Crystal; Functional; Remark; Binding energy of the free neutral atom to the sheet (positive if bound) [eV]
K adatom on free-standing monolayer h-BN; r2SCAN+rVV10; not checked against measurements; 0.18
free-standing 2H-MoTe2 monolayer with an adsorbed Na atom; rev-vdW-DF2; not checked against measurements; 0.94
Co_i (intralayer) in free-standing monolayer 1T-SnS2; DFT-HSE06; "the same atoms are lower as another defect; not checked against measurements"; 2.00
substrate-free 1L-InSe with one adsorbed Cu atom; DFT-HSE06; "the same atoms are lower as another defect; not checked against measurements"; 1.12
oxygen adatom on free-standing single-layer 1T-HfSe2; r2SCAN+rVV10; "the same atoms are lower as another defect; not checked against measurements"; 3.63
an adatom of Se on free-standing monolayer 2H-MoSe2; r2SCAN+rVV10; not checked against measurements; 1.39
free-standing 2H-MoS2 monolayer with an adsorbed Au atom; rev-vdW-DF2; not checked against measurements; 0.91
W adatom on freestanding monolayer 2H-WS2 under 2% biaxial tensile strain; rev-vdW-DF2; "the same atoms are lower as another defect; not checked against measurements"; 3.01